Simulation summary

CaYLi2Ga2 (P-3m1)
functional: PET-OMat-S (machine-learned potential)
remark: without LO-TO splitting
top zone-centre optical mode: 357 cm⁻¹

MnFeGe2 (P4/mmm), -2.25% biaxial strain in the (100) plane
functional: LDA
D(E) averaged from about 0.2 eV below to about 0.2 eV above EF: 0.837 states/eV per atom
mean magnitude of the group velocity on the Fermi surface: 2.873 10⁵ m/s
spin polarisation in the vicinity of the Fermi level: -17.64 %
maximum local spin moment: 0.467 μB

Zr2TiCo3Cu6 (Cmmm)
functional: MS-PBEl
remark: doubtful: it includes the strain energy of another functional's geometry
E_form: -0.1 eV per atom

SrCaY4O8 (F-43m, No. 216), (001) plane strained biaxially by -1.6%
functional: PET-MAD-S 1.6 (machine-learned potential)
strain energy: 3.648 meV/atom
average in-plane stress (tensile positive): -2.227 GPa

CrAlF6 (P4/mmm), spins 120° spiral
functional: PBEsol+U
remark: doubtful
ΔE relative to the FM-initialised state: -18.34 meV per Cr atom

Cs3Cl2Br (P-6m2), -0.8% uniaxial strain along [0001]
functional: PBEsol
conduction-band effective mass: 0.39 mₑ

Ag6CdGe (P4/mmm)
functional: PBEsol
D(E) averaged from about 0.2 eV below to about 0.2 eV above EF: 0.285 states/eV per atom

LaNd2SnO (P4/mmm, No. 123), (001) plane strained biaxially by +1%
functional: HISS
computed VBM–CBM gap: 0.0 eV